| Compound | Symmetry | System | Functional | Result |
|---|---|---|---|---|
| tetragonal W24Mo3TcGeAs | P4mm, no. 99 | - | r2SCAN | energy above competing phases 36 meV/atom |
| orthorhombic CuZn2GaTe4 | P222_1, no. 17 | - | r2SCAN | shear modulus 27 GPa; Young's modulus 68 GPa |
| orthorhombic Nb3Co3CuInSn2 (100) surface | Imm2, no. 44 | spin-unpolarized | r2SCAN | work function 4.44 eV |
| K3BiS4 | I-43m | - | HSE06 | calculated least direct gap 2.16 eV |
| K4AgAsSe | R3m | (11-20) surface | r2SCAN+rVV10 | surface energy 0.36 J/m2 |
| FeCo2Si6 | P-3m1 | - | r2SCAN | density 5.01 g/cm³; energy above competing phases 70 meV/atom; cohesive energy 4.97 eV/atom; states at Fermi level 0.47 per eV per atom |
| rhombohedral Be4Si3BC3N | R3m, no. 160 | interstitial hydrogen | r2SCAN, against HSE06's band edges | defect's donor level, below the conduction-band bottom 1.12 eV; defect's acceptor level, above the valence-band top 0.23 eV; defect's deepest level, from the nearer band edge 0.23 eV; formation energy of interstitial H⁺ at the valence-band top 2.40 eV |
| cubic ordered Ga0.875Al0.125Sb (311) surface | F-43m, no. 216 | - | r2SCAN+rVV10 | surface energy 0.77 J/m2 |
| hexagonal K6MgO4 | P6_3mc, no. 186 | - | HSE06 | calculated band gap 3.15 eV |
| KCa14B5N15 | P4/m | - | r2SCAN | density 2.76 g/cm³; energy above competing phases 59 meV/atom; cohesive energy 4.96 eV/atom; states at Fermi level 0.12 per eV per atom |
| orthorhombic Al4BiSb3 | Pmn2_1, no. 31 | - | r2SCAN+rVV10 | shear modulus 30 GPa; Young's modulus 76 GPa |
| cubic ordered ZnSe0.25S0.75 | P-43m, no. 215 | - | r2SCAN+rVV10 | shear modulus 34 GPa; Young's modulus 88 GPa |